## ordered Ca3Sb1.5P0.5 in P21/c
r2SCAN+rVV10 results
V/N: 32.7 Å³ per atom

## Ti3N in P6322
r2SCAN meta-GGA results
V/N: 13.8 Å³ per atom

## YPd2Zn10 in Fmmm
r2SCAN meta-GGA results
V/N: 15.5 Å³ per atom

## Y2RuAu in Fm-3m
r2SCAN meta-GGA results
V/N: 21.2 Å³ per atom

## Rh5Ir2Pt5 in C2/m
r2SCAN meta-GGA results
V/N: 14.4 Å³ per atom

## Ba2PtAu2 in C2/m
r2SCAN meta-GGA results
V/N: 29.9 Å³ per atom

## Ca8CuZn2 in Cm
r2SCAN meta-GGA results
V/N: 33.8 Å³ per atom

## SrZn in Pm-3m
r2SCAN meta-GGA results
V/N: 29.3 Å³ per atom

## LaRh2Al9 in I41/amd
r2SCAN meta-GGA results
V/N: 16.7 Å³ per atom

## Y2Au3GaAl4 in P-4m2
r2SCAN meta-GGA results
V/N: 19.3 Å³ per atom

## La5Ir6In11 in Cmmm
r2SCAN meta-GGA results
V/N: 23.2 Å³ per atom

## Hf4Zr4In3 in Immm
r2SCAN meta-GGA results
V/N: 22.4 Å³ per atom